Computed values

compound  space group  case  theory  remark  result
α-cristobalite SiO2(101) with a single-silanol surface concentration of 4.9 × 10¹⁴ cm⁻²  -  reaction La-O-H* + InMe3 → La-O-InMe2* + CH4 (next cycle's ligand exchange; following O-H* + LaCp3 → O-La(C5H5)2* + CpH and then O-La(C5H5)2* + H2O → O-La(C5H5)(OH)* + CpH and then O-La(C5H5)(OH)* + H2O → O-La(OH)2* + CpH; the grafted La is bonded to two O and two OH of the surface), in-plane supercell area of 1.63 nm²  RPBE//r2SCAN+rVV10  r2SCAN+rVV10 missed its lab check on barriers; a higher saddle may lie on the way; the reference surface relaxed to a lower form; the starting fragment isn't quite the equation's  activation barrier (from the adsorbed state) 0.64 eV; transition-state energy (relative to the separated reactants) 0.56 eV; reverse barrier (from the adsorbed products) 1.74 eV
amorphous 2:1:1 indium-gallium-zinc oxide  -  In atom (bonded to 4 O; 3.02 Å from the defect) at interstitial H (charge +1; as a hydroxyl; nearest metals Zn at 2.6 Å, In at 2.7 Å, In at 3.0 Å, In at 3.0 Å and In at 3.0 Å)  LAK on r2SCAN geometries  such values missed their lab check, which had only other elements; a learned potential made the glass; includes a lasting rearrangement of the glass  quadrupole coupling C_Q of ¹¹⁵In 243 MHz
rutile SnO2  P42/mnm  Ga on Sn's site next to Ta on Sn's site, in its lowest form at each charge  DD-r2SCAN  not checked against measurements  transition level above valence band (+1/0) 0.97 eV; pressure coefficient of the transition level's height above the valence band (+1/0) -8 meV/GPa; pressure coefficient of the transition level's depth below the conduction band (+1/0) 62 meV/GPa
pristine Ag(111)  -  ordered monolayer of the phosphonic acid C6H6F9O3P (R-PO(OH)2 → RPO3H* + ½ H2, R = 1H,1H,2H,2H-perfluorohexyl), surface density 2.32 molecules per nm², 1 in each cell  rev-vdW-DF2  this kind of calculation missed its lab check; such changes were mostly too negative  change in work function on coating 0.75 eV
Langmuir–Hinshelwood step Ru(CO)5* + O* → Ru(CO)4* + CO2* on the (0001) surface of Ru precovered with 10.1 O per nm²  -  in-plane cell area 1.59 nm²  harmonic transition-state theory on RPBE//rev-vdW-DF2  an adsorbed state may be short-lived; the path may rise further; only an estimate, as no saddle converged; may be too fast, as any rise to the separated fragments isn't counted  log10 of the forward rate constant in s⁻¹ (200 °C, per site at unit coverages) -8.3; log10 of the forward rate constant in s⁻¹ (300 °C, per site at unit coverages) -4.5; log10 of the forward rate constant in s⁻¹ (400 °C, per site at unit coverages) -1.9
AlN (aluminium nitride)  -  sulfur–calcium complex (S_{N}–Ca_{Al}), charge +1, spin 1/2, about Cs symmetry, nucleus: Al with 4 N at 1.86 to 1.90 Å, 1.9 Å from the atom with the most spin, mean of 2 alike  hybrid DFT (HSE06)  the isotropic part lacks core polarization  isotropic ²⁷Al hyperfine coupling a -28.0 MHz; axial ²⁷Al hyperfine coupling b (A∥ = a + 2b) 0.78 MHz
monoclinic hafnium(IV) oxide  -  titanium–sulfur complex (Ti_{Hf}–S_{O}), charge -1, spin 1/2, on the O site with 3 Hf at a mean 2.08 Å, about C1 symmetry, nucleus: O with 1 Ti at 2.02 Å and 3 Hf at 2.10 to 2.20 Å, 2.02 Å from the atom with the most spin  hybrid DFT (HSE06)  -  isotropic ¹⁷O hyperfine coupling a 2.26 MHz; axial ¹⁷O hyperfine coupling b (A∥ = a + 2b) -2.67 MHz; net spin on the atom (in its Voronoi cell) 0.023 electrons; net p spin on the atom (in its PAW sphere) 0.005 electrons
cubic lanthanum sesquioxide  No. 206  interstitial tungsten  hybrid DFT (HSE06)  a lower state may be missing; spin-orbit coupling matters here, and is left out; less sure for a partly filled d or f shell; r2SCAN misplaces the host's 4f levels; a charge may not be stable; the host's gap may be too narrow; this method missed its lab check  transition level above valence band (+5/+4) 2.42 eV; transition level below conduction band (+5/+4) 2.53 eV; transition level above valence band (+4/+3) 2.55 eV; transition level below conduction band (+4/+3) 2.40 eV; transition level above valence band (+3/+2) 3.41 eV; transition level below conduction band (+3/+2) 1.54 eV
a free-standing (101) film of 6 cation layers cut from rutile (P42/mnm) GeO2  -  2×1 cell, with 2 × (O replaced by NH) on each face per 46 Å² cell  r2SCAN+rVV10  not checked against measurements  spacing between cation layers 1 and 2 (counted from the surface, mean of both faces) 2.507 Å; spacing between cation layers 2 and 3 (counted from the surface, mean of both faces) 2.417 Å; spacing between cation layers 3 and 4 (counted from the surface, mean of both faces) 2.407 Å
fluorinated MgO(111), with 13.1 F per nm²  -  reaction Mg* + F* + SiCl4(g) → MgCl* + SiFCl3(g) at a top Mg atom (originally bonded to 3 O and 3 F), surface area of 1.22 nm² per cell  rev-vdW-DF2//r2SCAN+rVV10  not checked against measurements  reaction energy of the ligand's uptake 0.27 eV
amorphous Ga-Zn-O with Ga:Zn = 5:1  -  O atom (bonded to 2 Ga and 1 Zn; 3.28 Å from the defect) (the higher in coupling of 2 such) at an O vacancy (charge +2; the missing O was bonded to 3 Ga and 1 Zn; nearest metals Ga at 1.9 Å, Ga at 2.3 Å, Zn at 2.5 Å, Ga at 2.8 Å and Ga at 3.0 Å)  HSE06 on r2SCAN geometries  such values missed their lab check; a learned potential made the glass; includes a lasting rearrangement of the glass  quadrupole coupling C_Q of ¹⁷O 5.49 MHz
amorphous In-Ga-O with In:Ga = 1:5  -  O atom (neighbours Ga at 1.82 Å (which has 3 O), Ga at 1.87 Å (4 O), Ga at 1.91 Å (5 O); 3.06 Å from the defect) at an O vacancy holding one H (charge 0; as H on metal; the missing O was bonded to 1 In and 2 Ga; nearest metals Ga at 1.8 Å, Ga at 2.2 Å, In at 2.2 Å, Ga at 2.9 Å and Ga at 3.3 Å)  DFT (r2SCAN)  a learned potential made the glass; it may ionize in a larger cell; this form is never the stable one in HSE06  net s spin on the atom (in its PAW sphere) 0.006 electrons; net p spin on the atom (in its PAW sphere) 0.036 electrons